Calculated properties

[r²SCAN+rVV10] F-terminated monoclinic HfO2(001) (7.6 bridging F/nm²), Cl atom (bonded to Cl) of intact adsorbed Cl2, coverage 0.95 × 10¹⁴ cm⁻² (remark: one of several forms of this termination; the surface is metastable, as it has a lower form): bond length Cl-Cl = 2.02 Å, height above the adsorbate-free surface's top heavy atom = 2.5 Å